Relaxed structures from a DFT study of interstitial H in amorphous Ga-Sn-Zn oxide (Ga:Sn:Zn = 1:2:4)

They can include metastable forms and reference structures, such as a clean host or a free molecule. Learned potentials proposed many of the starting structures, and made any amorphous part.

A periodic cell (Ga10HO95Sn20Zn40, charge -1), relaxed in r2SCAN:
166
Lattice="12.7507 0 0 0 12.7507 0 0 0 12.7507" pbc="T T T"
O 4.308 12.055 0.047
O 7.253 6.695 0.194
Sn 9.231 6.694 0.19
Zn 0.876 8.746 0.252
O 4.066 7.162 0.425
O 0.193 1.989 0.595
Ga 3.729 0.91 0.703
Zn 8.602 0.699 0.797
Ga 5.635 10.918 0.763
Zn 10.956 11.02 0.84
O 10.116 2.031 0.948
O 10.947 7.565 0.88
O 2.236 9.982 0.891
Zn 0.783 0.15 0.993
O 2.432 4.263 0.951
O 10.122 4.991 1.031
Sn 4.156 5.28 1.075
Zn 6.56 3.166 1.191
Sn 12.086 5.827 1.25
O 7.236 9.47 1.308
O 4.992 1.885 1.549
Zn 3.489 8.602 1.482
O 0.834 7.145 1.596
O 6.747 12.101 1.675
O 2.428 0.4 1.94
O 12.377 11.713 1.914
O 5.787 4.672 2.044
Zn 6.869 7.54 1.961
Zn 11.73 2.478 2.076
O 4.675 10.067 2.086
O 7.596 1.809 2.174
O 9.978 9.912 2.286
O 8.771 7.019 2.367
O 12.571 4.254 2.501
Sn 8.225 10.855 2.462
Zn 3.112 11.269 2.538
O 9.3 12.556 2.527
Zn 1.86 4.35 2.905
Zn 9.238 5.147 2.867
Sn 5.95 0.823 3.012
O 3.494 5.487 2.962
Sn 10.394 8.134 3.04
O 11.091 6.21 3.34
O 12.324 8.904 3.307
O 3.026 8.223 3.353
Ga 12.686 10.786 3.447
Sn 1.169 7.676 3.565
O 4.383 12.538 3.615
Sn 9.036 1.546 3.69
O 11.066 1.843 3.728
O 5.992 7.62 3.687
Zn 5.603 9.608 3.743
Zn 2.927 1.086 3.802
O 8.717 3.62 3.769
Zn 4.744 4.064 3.784
O 1.769 10.785 3.912
O 2.804 3.113 4.137
Zn 4.211 6.866 4.069
O 7.321 10.426 4.14
O 5.585 2.42 4.26
O 1.09 5.828 4.276
O 7.317 0.561 4.633
Sn 12.079 4.999 4.668
O 9.876 8.566 4.944
O 11.839 11.348 4.949
O 4.422 9.838 5.244
O 4.947 5.429 5.333
O 1.862 0.933 5.419
O 0.165 3.298 5.401
Zn 6.619 6.74 5.368
O 1.408 8.326 5.508
Ga 11.219 2.229 5.56
Zn 8.621 4.247 5.614
O 9.461 1.485 5.746
O 8.428 6.23 5.722
Sn 2.487 9.99 5.678
Zn 7.462 11.592 5.704
Ga 6.398 1.942 5.826
O 10.591 4.049 5.764
Zn 10.637 10.208 5.89
Zn 0.438 12.451 5.861
Sn 2.051 2.822 6.021
O 11.765 6.275 6.268
O 7.165 3.448 6.568
Sn 9.9 7.356 6.6
O 11.81 0.831 6.751
O 4.092 2.741 6.807
O 9.131 11.114 6.849
O 1.494 11.197 6.847
Ga 4.314 4.651 6.875
Zn 0.332 7.59 6.888
O 5.716 7.668 6.892
Ga 5.146 9.454 6.923
O 5.857 0.697 7.031
Zn 9.816 0.142 7.146
O 11.387 8.78 7.109
O 6.572 10.554 7.073
O 2.436 4.691 7.171
O 3.43 9.56 7.632
Zn 11.288 4.75 7.66
O 1.184 2.486 7.91
O 9.819 5.937 8.145
O 8.87 8.371 8.185
Ga 12.345 1.599 8.334
Zn 7.094 4.191 8.347
O 5.376 5.141 8.303
Ga 7.905 10.026 8.254
Sn 4.584 1.387 8.361
O 11.037 2.918 8.353
Zn 2.42 11.145 8.572
O 1.047 7.674 8.655
Sn 5.835 7.087 8.812
Zn 12.038 9.26 8.827
O 3.059 0.209 8.978
O 9.864 0.575 9.118
Sn 1.79 4.054 9.069
O 12.578 5.027 9.218
O 6.486 8.964 9.21
Ga 9.654 2.379 9.451
O 3.501 2.803 9.534
O 7.982 3.033 9.506
Zn 2.492 8.718 9.483
O 0.807 10.3 9.489
O 0.244 0.413 9.565
Sn 9.278 7.015 9.739
O 7.99 11.156 9.725
O 7.337 6.156 9.809
O 5.754 0.926 9.905
O 4.293 7.64 9.943
O 10.873 10.622 9.959
O 11.377 7.705 10.099
O 2.215 5.511 10.311
Sn 0.466 6.673 10.335
O 3.376 10.317 10.328
Sn 2.003 1.134 10.428
Zn 5.096 9.552 10.379
O 0.977 2.878 10.614
Zn 6.497 12.116 10.642
Sn 9.508 12.029 10.697
Zn 11.377 4.529 10.79
Sn 12.608 11.45 10.783
Zn 7.025 2.164 10.982
O 10.456 2.891 11.065
O 9.723 5.676 11.199
Zn 4.399 3.135 11.253
Zn 3.427 6.653 11.373
O 1.635 7.885 11.401
O 9.039 8.239 11.44
Zn 10.798 9.116 11.442
O 8.115 0.555 11.627
Zn 6.696 5.348 11.648
O 11.222 12.6 11.741
O 4.745 4.96 11.841
O 6.177 10.492 11.759
O 1.436 12.356 11.768
H 5.63 2.334 11.93
O 3.016 1.87 12.044
O 12.583 5.423 12.066
Zn 2.869 10.903 12.067
Zn 11.421 1.664 12.214
Zn 7.865 9.608 12.166
O 7.531 3.698 12.334
O 12.262 10.007 12.297
O 9.327 10.904 12.445
Zn 1.403 3.306 12.493
Zn 9.367 3.498 12.684

A periodic cell (Ga10HO95Sn20Zn40, charge -1), relaxed in HSE06:
166
Lattice="12.7507 0 0 0 12.7507 0 0 0 12.7507" pbc="T T T"
O 4.304 12.04 0.058
O 7.28 6.688 0.219
Sn 9.245 6.708 0.194
Zn 0.881 8.752 0.229
O 4.046 7.144 0.43
O 0.179 1.97 0.601
Ga 3.729 0.894 0.704
Zn 8.604 0.707 0.802
Ga 5.64 10.918 0.766
O 10.105 2.045 0.935
O 10.943 7.566 0.903
O 2.243 9.972 0.876
Zn 10.969 10.979 0.85
Zn 0.778 0.137 1.008
O 2.437 4.255 0.952
O 10.131 5.008 1.022
Sn 4.144 5.277 1.079
Zn 6.546 3.152 1.186
Sn 12.088 5.845 1.247
O 7.252 9.484 1.308
O 5.003 1.853 1.541
Zn 3.485 8.596 1.489
O 0.821 7.158 1.606
O 6.749 12.094 1.684
O 2.429 0.398 1.94
O 12.384 11.684 1.926
O 5.753 4.646 2.04
Zn 6.901 7.562 1.978
Zn 11.712 2.505 2.066
O 4.684 10.055 2.08
O 7.593 1.801 2.187
O 9.967 9.901 2.302
O 8.788 7.025 2.38
O 12.567 4.276 2.479
Sn 8.228 10.859 2.463
Zn 3.118 11.263 2.537
O 9.288 12.556 2.536
Zn 1.853 4.361 2.909
Zn 9.263 5.144 2.856
Sn 5.953 0.816 3.009
O 3.485 5.494 2.957
Sn 10.394 8.128 3.055
O 12.318 8.893 3.324
O 11.086 6.205 3.354
O 3.016 8.214 3.358
Ga 12.697 10.773 3.464
Sn 1.166 7.682 3.565
O 4.39 12.537 3.602
Sn 9.03 1.546 3.691
O 11.053 1.847 3.713
O 5.995 7.619 3.694
Zn 2.938 1.089 3.812
O 8.727 3.615 3.757
Zn 4.735 4.058 3.788
Zn 5.599 9.607 3.75
O 1.778 10.764 3.917
O 2.797 3.126 4.148
Zn 4.216 6.859 4.064
O 7.327 10.423 4.126
O 5.559 2.395 4.256
O 1.067 5.846 4.275
O 7.312 0.561 4.631
Sn 12.073 5.012 4.679
O 9.882 8.543 4.956
O 11.861 11.33 4.967
O 4.941 5.421 5.338
O 4.423 9.828 5.259
O 1.853 0.962 5.415
O 0.168 3.316 5.387
Zn 6.618 6.744 5.379
Ga 11.221 2.231 5.538
O 1.407 8.333 5.505
Zn 8.624 4.244 5.597
O 9.472 1.473 5.724
Sn 2.498 9.978 5.679
Zn 7.476 11.574 5.691
Ga 6.378 1.919 5.814
O 10.599 4.044 5.755
O 8.426 6.227 5.759
Zn 10.64 10.195 5.898
Zn 0.453 12.453 5.872
Sn 2.045 2.838 6.019
O 11.753 6.269 6.275
O 7.178 3.407 6.544
Sn 9.897 7.353 6.619
O 11.819 0.85 6.744
O 4.066 2.753 6.821
O 9.136 11.119 6.848
O 1.55 11.217 6.83
Ga 4.305 4.659 6.882
Zn 0.328 7.588 6.879
O 5.713 7.664 6.903
Ga 5.152 9.45 6.94
O 5.802 0.705 7.025
Zn 9.824 0.149 7.146
O 11.378 8.766 7.119
O 6.578 10.55 7.062
O 2.434 4.698 7.186
O 3.432 9.545 7.631
Zn 11.283 4.753 7.67
O 1.181 2.511 7.902
O 9.828 5.956 8.165
O 8.867 8.371 8.196
Ga 12.353 1.616 8.324
Zn 7.083 4.143 8.31
O 5.404 5.147 8.284
Ga 7.903 10.029 8.25
Sn 4.562 1.396 8.365
O 11.037 2.919 8.359
Zn 2.435 11.144 8.575
O 1.024 7.686 8.659
Sn 5.846 7.089 8.812
Zn 12.054 9.243 8.835
O 3.052 0.225 8.995
O 9.845 0.582 9.119
Sn 1.793 4.053 9.074
O 12.585 5.028 9.227
O 6.457 8.979 9.175
Ga 9.661 2.383 9.457
O 3.503 2.814 9.53
O 7.993 3.043 9.504
Zn 2.501 8.703 9.479
O 0.801 10.327 9.478
O 0.241 0.433 9.561
O 8.002 11.149 9.727
O 7.334 6.203 9.836
Sn 9.271 7.024 9.751
O 5.757 0.934 9.879
O 4.31 7.622 9.943
O 10.875 10.636 9.948
O 11.374 7.701 10.106
O 2.206 5.517 10.295
Sn 0.464 6.673 10.331
O 3.377 10.305 10.322
Sn 1.99 1.131 10.432
Zn 5.096 9.536 10.394
O 1 2.878 10.615
Zn 6.513 12.127 10.631
Sn 9.513 12.031 10.69
Zn 11.371 4.554 10.797
Sn 12.601 11.461 10.768
Zn 7.034 2.161 10.973
O 10.463 2.908 11.062
O 9.712 5.694 11.208
Zn 4.389 3.137 11.257
Zn 3.431 6.64 11.368
O 1.631 7.88 11.383
O 9.041 8.239 11.448
Zn 10.79 9.14 11.412
O 8.123 0.544 11.622
Zn 6.699 5.356 11.669
O 11.22 12.61 11.707
O 6.175 10.498 11.759
O 1.424 12.357 11.751
H 5.622 2.312 11.925
O 4.744 4.955 11.858
O 3.012 1.847 12.042
O 12.565 5.469 12.064
Zn 2.865 10.91 12.056
Zn 11.405 1.663 12.214
Zn 7.874 9.63 12.166
O 7.524 3.69 12.336
O 12.263 10.018 12.275
O 9.352 10.902 12.429
Zn 1.421 3.254 12.52
Zn 9.366 3.52 12.67

A periodic cell (Ga10HO95Sn20Zn40, charge -1), relaxed in r2SCAN:
166
Lattice="12.7507 0 0 0 12.7507 0 0 0 12.7507" pbc="T T T"
O 4.345 11.987 0.108
O 7.254 6.636 0.248
Sn 9.224 6.725 0.209
Zn 0.859 8.774 0.308
O 4.036 7.182 0.392
Ga 3.738 0.903 0.625
O 0.215 2.07 0.553
Zn 8.729 0.677 0.788
O 2.532 4.148 0.779
Ga 5.666 10.837 0.824
Zn 0.788 0.223 0.936
O 10.17 2.055 0.87
O 10.951 7.591 0.877
O 2.25 9.998 0.911
Zn 10.996 11.037 0.874
O 10.059 5.004 1.044
Sn 4.158 5.305 1.036
O 5.116 1.896 1.252
Zn 6.619 3.309 1.265
Sn 12.042 5.861 1.296
O 7.284 9.479 1.407
Zn 3.48 8.598 1.505
O 0.832 7.148 1.619
O 6.808 12.091 1.606
O 2.448 0.461 1.868
O 12.427 11.761 1.911
O 7.664 1.863 2.046
Zn 11.741 2.482 2.034
Zn 6.872 7.526 1.991
O 5.764 4.764 2.072
O 4.689 10.019 2.135
O 9.971 9.96 2.327
O 8.787 7.067 2.389
O 12.58 4.274 2.467
Zn 3.132 11.29 2.497
O 9.32 12.583 2.539
Sn 8.217 10.9 2.598
Sn 5.971 0.878 2.791
Zn 1.819 4.329 2.775
Zn 9.198 5.194 2.901
O 3.389 5.534 2.87
Sn 10.405 8.178 3.064
O 11.09 6.23 3.328
O 12.346 8.934 3.291
O 3.042 8.249 3.392
Ga 0.009 10.816 3.438
O 4.435 12.584 3.481
Sn 1.179 7.696 3.594
Sn 9.008 1.598 3.662
O 11.026 1.915 3.681
O 5.98 7.596 3.694
Zn 2.967 1.117 3.75
O 8.633 3.659 3.761
Zn 4.606 4.115 3.769
Zn 5.571 9.546 3.814
O 1.836 10.794 3.914
O 5.469 2.456 4.016
O 2.727 3.137 4.03
Zn 4.182 6.849 4.058
O 7.188 10.565 4.213
O 1.071 5.853 4.292
O 7.263 0.678 4.448
Sn 12.065 5.018 4.67
O 11.897 11.339 4.941
O 9.899 8.586 4.967
O 1.843 0.956 5.318
O 0.122 3.299 5.336
O 4.859 5.447 5.295
Zn 6.604 6.724 5.38
O 4.532 9.967 5.381
Ga 11.195 2.236 5.524
O 1.427 8.371 5.532
Ga 6.25 1.98 5.592
Zn 8.575 4.253 5.635
Zn 6.585 11.851 5.605
O 9.442 1.479 5.706
O 10.549 4.055 5.737
O 8.433 6.241 5.701
Sn 2.57 10.008 5.709
Zn 0.48 12.457 5.85
Sn 2 2.836 5.943
Zn 10.747 10.192 5.924
O 11.755 6.259 6.277
O 7.072 3.378 6.427
O 5.634 0.577 6.608
O 3.979 2.846 6.616
Sn 9.885 7.371 6.622
O 11.804 0.83 6.682
O 5.657 7.614 6.849
O 1.592 11.262 6.844
Ga 4.179 4.732 6.855
Zn 0.359 7.554 6.885
Zn 9.809 0.113 7.042
O 11.426 8.722 7.131
Ga 5.255 9.449 7.14
O 6.661 10.621 7.051
O 9.42 11.027 7.071
O 2.314 4.789 7.161
Zn 11.221 4.752 7.632
O 3.449 9.564 7.671
O 1.101 2.527 7.83
Ga 8.091 10.174 8.124
Sn 4.744 1.598 8.248
O 9.817 5.981 8.173
O 8.826 8.394 8.195
Ga 12.318 1.565 8.282
O 11.038 2.923 8.309
Zn 6.624 3.589 8.283
O 5.311 5.106 8.278
Zn 2.532 11.253 8.565
O 1.082 7.636 8.657
Sn 5.786 7.039 8.779
Zn 12.064 9.294 8.815
O 3.252 0.303 8.943
Sn 1.632 4.109 9.011
O 6.236 9.034 8.961
O 9.907 0.583 9.065
O 12.496 5.08 9.234
O 0.336 0.374 9.448
Ga 9.652 2.383 9.387
Zn 2.512 8.779 9.376
O 3.252 2.932 9.479
O 7.954 2.966 9.468
O 0.877 10.295 9.452
O 8.036 11.119 9.749
Sn 9.235 7.057 9.752
O 7.283 6.339 9.916
O 4.247 7.602 9.937
O 10.968 10.621 9.933
O 11.372 7.727 10.139
Sn 2.046 1.211 10.303
Sn 0.436 6.717 10.335
O 3.394 10.335 10.344
O 2.127 5.451 10.422
Zn 5.085 9.501 10.406
O 5.749 0.862 10.59
O 0.862 2.852 10.607
Sn 9.619 12.018 10.631
Zn 11.286 4.584 10.773
Sn 12.706 11.462 10.762
Zn 6.674 11.969 10.884
O 10.394 2.923 11.022
H 4.92 0.917 11.1
Zn 7.216 2.105 11.052
Zn 3.895 3.515 11.185
O 9.67 5.691 11.21
Zn 3.304 6.767 11.379
O 1.569 7.89 11.454
O 9.052 8.247 11.477
Zn 10.812 9.172 11.464
O 8.256 0.486 11.639
Zn 6.745 5.371 11.584
O 1.499 12.429 11.726
O 11.308 12.65 11.659
O 3.351 1.737 11.784
O 6.198 10.323 11.829
O 4.836 4.943 11.852
Zn 11.477 1.727 12.114
O 12.561 5.307 12.142
Zn 2.88 10.915 12.074
O 7.439 3.611 12.265
Zn 7.953 9.616 12.298
O 12.31 10.053 12.303
Zn 1.113 3.627 12.396
O 9.466 10.854 12.379
Zn 9.331 3.509 12.672

A periodic cell (Ga10HO95Sn20Zn40, charge -1), relaxed in HSE06:
166
Lattice="12.7507 0 0 0 12.7507 0 0 0 12.7507" pbc="T T T"
O 4.341 11.974 0.123
Sn 9.24 6.73 0.208
O 7.283 6.63 0.264
Zn 0.858 8.782 0.287
O 4.019 7.16 0.393
Ga 3.74 0.89 0.624
O 0.197 2.06 0.558
Zn 8.723 0.684 0.801
O 2.541 4.138 0.762
Ga 5.672 10.839 0.829
Zn 0.785 0.221 0.944
O 10.155 2.063 0.866
O 10.948 7.586 0.893
O 2.257 9.986 0.893
Zn 11.008 10.998 0.881
O 10.068 5.017 1.036
Sn 4.148 5.296 1.033
O 5.121 1.864 1.26
Zn 6.598 3.283 1.251
Sn 12.045 5.872 1.3
O 7.301 9.491 1.412
Zn 3.477 8.589 1.504
O 0.816 7.16 1.628
O 6.808 12.085 1.623
O 2.45 0.458 1.864
O 12.434 11.738 1.916
Zn 11.722 2.504 2.03
Zn 6.905 7.548 2.005
O 7.657 1.857 2.067
O 5.735 4.733 2.061
O 4.699 10.003 2.125
O 9.96 9.95 2.345
O 8.806 7.069 2.396
O 12.583 4.29 2.453
Zn 3.137 11.28 2.486
Sn 8.217 10.903 2.609
O 9.305 12.581 2.554
Sn 5.973 0.868 2.802
Zn 1.817 4.328 2.774
Zn 9.221 5.186 2.889
O 3.382 5.528 2.859
Sn 10.406 8.171 3.075
O 11.091 6.224 3.335
O 12.341 8.925 3.305
O 3.035 8.232 3.387
Ga 0.018 10.806 3.448
O 4.437 12.579 3.472
Sn 1.178 7.703 3.592
Sn 9.002 1.597 3.669
O 11.011 1.917 3.673
O 5.983 7.589 3.697
Zn 2.971 1.116 3.754
O 8.648 3.655 3.757
Zn 4.604 4.104 3.772
Zn 5.568 9.54 3.816
O 1.844 10.775 3.911
O 5.456 2.433 4.024
O 2.722 3.144 4.037
Zn 4.186 6.833 4.045
O 7.184 10.566 4.208
O 1.05 5.875 4.295
O 7.263 0.676 4.452
Sn 12.062 5.034 4.683
O 11.915 11.326 4.949
O 9.906 8.564 4.972
O 1.827 0.978 5.309
O 0.123 3.318 5.32
O 4.852 5.437 5.3
Zn 6.601 6.727 5.392
O 4.53 9.951 5.388
Ga 11.194 2.243 5.509
O 1.433 8.382 5.524
Ga 6.258 1.967 5.59
Zn 8.577 4.258 5.626
Zn 6.565 11.841 5.614
O 9.449 1.476 5.694
O 10.56 4.058 5.734
O 8.432 6.247 5.735
Sn 2.579 10.005 5.705
Sn 1.989 2.845 5.936
Zn 10.743 10.185 5.921
Zn 0.485 12.46 5.856
O 11.743 6.262 6.282
O 7.084 3.357 6.419
O 5.613 0.58 6.603
O 3.944 2.853 6.625
Sn 9.886 7.373 6.636
O 11.81 0.852 6.679
O 1.632 11.278 6.823
Ga 4.171 4.734 6.862
Zn 0.355 7.563 6.869
O 5.654 7.605 6.867
Zn 9.82 0.125 7.051
O 11.419 8.719 7.135
O 6.661 10.607 7.058
O 9.417 11.038 7.056
O 2.315 4.804 7.179
Ga 5.257 9.436 7.153
Zn 11.214 4.756 7.641
O 3.45 9.562 7.665
O 1.095 2.559 7.816
Ga 8.107 10.182 8.115
Sn 4.726 1.605 8.233
O 9.825 6.002 8.188
O 8.835 8.4 8.205
Ga 12.329 1.587 8.274
O 11.037 2.925 8.318
Zn 6.628 3.575 8.269
O 5.321 5.11 8.268
Zn 2.541 11.261 8.561
O 1.057 7.666 8.655
Sn 5.782 7.032 8.786
Zn 12.079 9.287 8.819
O 3.245 0.323 8.945
Sn 1.638 4.112 9.014
O 6.221 9.018 8.962
O 9.889 0.585 9.071
O 12.503 5.083 9.24
O 0.339 0.403 9.447
Ga 9.657 2.384 9.395
Zn 2.523 8.777 9.36
O 0.877 10.328 9.443
O 3.243 2.941 9.486
O 7.961 2.96 9.462
O 8.051 11.116 9.745
Sn 9.226 7.064 9.758
O 7.28 6.354 9.921
O 4.248 7.585 9.935
O 10.974 10.636 9.92
O 11.373 7.722 10.144
Sn 2.048 1.22 10.307
Sn 0.434 6.722 10.315
O 3.399 10.323 10.34
O 2.112 5.466 10.402
Zn 5.088 9.486 10.417
O 5.756 0.856 10.597
O 0.881 2.859 10.607
Sn 9.623 12.017 10.626
Sn 12.704 11.48 10.745
Zn 11.287 4.602 10.781
Zn 6.689 11.968 10.879
Zn 7.227 2.095 11.04
O 10.4 2.937 11.021
H 4.93 0.918 11.102
Zn 3.882 3.507 11.199
O 9.667 5.706 11.211
Zn 3.289 6.767 11.377
O 1.551 7.88 11.443
Zn 10.808 9.193 11.433
O 9.055 8.242 11.48
O 8.269 0.474 11.642
Zn 6.745 5.375 11.603
O 11.307 12.656 11.629
O 1.492 12.434 11.709
O 3.357 1.717 11.781
O 6.204 10.328 11.835
O 4.838 4.929 11.865
Zn 11.457 1.722 12.12
Zn 2.877 10.925 12.061
O 12.557 5.311 12.159
O 7.437 3.599 12.265
Zn 7.963 9.624 12.301
O 12.312 10.066 12.279
Zn 1.088 3.626 12.411
O 9.488 10.845 12.361
Zn 9.331 3.522 12.662

A periodic cell (Ga10HO95Sn20Zn40, charge -1), relaxed in r2SCAN:
166
Lattice="12.7507 0 0 0 12.7507 0 0 0 12.7507" pbc="T T T"
O 4.382 12.004 0.045
Sn 9.222 6.713 0.243
O 7.251 6.644 0.269
Zn 0.857 8.769 0.317
O 4.028 7.105 0.391
Ga 3.798 0.91 0.602
O 0.201 2.07 0.591
Zn 8.616 0.668 0.795
Ga 5.672 10.851 0.812
O 10.106 2.019 0.868
O 2.45 4.148 0.898
O 10.957 7.562 0.889
O 2.265 9.981 0.913
Zn 10.957 11.093 0.912
Zn 0.799 0.234 0.982
Sn 4.134 5.217 1.034
O 10.057 4.983 1.074
Zn 6.602 3.19 1.26
Sn 12.045 5.824 1.315
O 5.094 1.845 1.444
O 7.299 9.472 1.375
Zn 3.502 8.56 1.476
O 0.822 7.128 1.62
O 6.782 12.075 1.664
O 2.489 0.438 1.841
O 12.43 11.763 1.927
Zn 6.886 7.563 2.002
Zn 11.682 2.465 2.062
O 5.744 4.651 2.071
O 4.697 10.007 2.115
O 7.625 1.808 2.154
O 9.994 9.924 2.302
O 8.785 7.039 2.406
O 12.542 4.241 2.525
Zn 3.128 11.259 2.507
O 9.37 12.544 2.462
Sn 8.243 10.883 2.562
Zn 1.823 4.34 2.842
O 3.435 5.503 2.896
Sn 5.968 0.8 3.002
Zn 9.183 5.163 2.951
Sn 10.405 8.155 3.067
O 11.09 6.221 3.347
O 12.345 8.914 3.299
O 3.023 8.237 3.355
Ga 12.727 10.792 3.442
Sn 1.176 7.67 3.587
O 4.373 12.529 3.564
Zn 2.919 1.093 3.722
Sn 8.976 1.535 3.726
O 10.999 1.865 3.718
O 5.988 7.598 3.693
O 8.632 3.625 3.82
Zn 4.688 4.055 3.772
Zn 5.602 9.579 3.801
O 1.803 10.809 3.923
Zn 4.2 6.857 4.018
O 2.785 3.124 4.062
O 7.357 10.313 4.2
O 5.522 2.361 4.268
O 1.071 5.827 4.294
O 7.392 0.369 4.424
Sn 12.056 4.999 4.682
O 11.86 11.324 4.944
O 9.888 8.563 4.967
O 1.847 0.969 5.334
O 4.89 5.472 5.291
O 4.464 9.834 5.321
O 0.133 3.292 5.374
Zn 6.616 6.724 5.373
O 1.41 8.359 5.525
Ga 11.186 2.239 5.553
Zn 8.491 4.158 5.699
O 8.427 6.197 5.716
Sn 2.527 10.008 5.701
Zn 7.405 11.638 5.676
O 9.425 1.51 5.774
O 10.534 4.053 5.766
Zn 0.469 12.454 5.806
Zn 10.655 10.203 5.901
Sn 2.05 2.851 5.958
Ga 5.737 2.192 6.072
O 11.744 6.274 6.277
O 6.946 3.476 6.613
Sn 9.867 7.348 6.617
O 11.799 0.792 6.692
O 4.063 2.944 6.708
O 1.56 11.268 6.845
Ga 4.198 4.837 6.867
Zn 0.314 7.595 6.88
O 5.694 7.64 6.878
O 9.139 11.097 6.859
Ga 5.192 9.455 7.043
Zn 9.796 0.137 7.107
O 5.827 0.702 7.107
O 2.313 4.795 7.14
O 11.369 8.772 7.135
O 6.561 10.669 7.089
Zn 11.204 4.747 7.63
O 3.431 9.588 7.672
O 1.18 2.52 7.828
Ga 12.427 1.532 8.243
O 9.828 5.988 8.189
O 8.813 8.374 8.193
Ga 7.932 10.063 8.197
O 11.169 2.895 8.291
O 5.25 5.171 8.356
H 3.693 2.814 8.52
Zn 6.68 3.745 8.485
Zn 2.452 11.243 8.583
O 1.039 7.684 8.653
Sn 5.804 7.08 8.811
Zn 12.047 9.298 8.823
Sn 5.328 0.426 8.983
Sn 1.577 4.156 9.001
O 6.296 9.057 9.018
O 3.263 0.251 9.076
O 9.831 0.586 9.083
O 12.464 5.1 9.244
Ga 9.787 2.414 9.374
O 3.254 3.017 9.375
Zn 2.499 8.771 9.412
O 0.376 0.374 9.472
O 8.226 3.249 9.463
O 0.85 10.306 9.474
O 5.745 2.32 9.781
Sn 9.234 7.042 9.773
O 8.106 11.011 9.783
O 7.28 6.335 9.948
O 4.263 7.639 9.963
O 10.954 10.634 9.954
O 11.36 7.734 10.147
Sn 0.427 6.745 10.342
Sn 2.064 1.19 10.389
O 2.106 5.515 10.352
Zn 5.069 9.518 10.423
O 3.367 10.325 10.355
O 0.946 2.873 10.596
Sn 9.591 12.025 10.658
Zn 11.295 4.608 10.825
Sn 12.688 11.463 10.793
Zn 6.63 11.909 10.763
Zn 7.376 2.216 10.906
O 10.474 2.914 11.046
Zn 4.447 3.245 10.952
O 9.675 5.693 11.243
Zn 3.33 6.698 11.365
O 1.576 7.907 11.454
O 9.07 8.251 11.498
Zn 10.822 9.159 11.486
O 8.058 0.485 11.58
Zn 6.707 5.379 11.647
O 11.283 12.669 11.644
O 3.359 1.822 11.805
O 4.806 4.871 11.837
O 6.203 10.323 11.827
O 1.481 12.429 11.771
Zn 2.886 10.918 12.09
Zn 11.472 1.716 12.176
O 12.585 5.304 12.158
O 7.443 3.603 12.294
Zn 7.957 9.621 12.271
O 12.287 10.064 12.332
Zn 1.188 3.585 12.401
O 9.406 10.948 12.428
Zn 9.339 3.516 12.675
